Simulation summary

At the SCAN level, TiTe3 (P4/mmm) shows a magnetic moment of 0.50 μB per atom.
According to optB88-vdW, Ru2CoPtNi2Al6 (I4mm) has a magnetic moment of 0.03 μB per atom.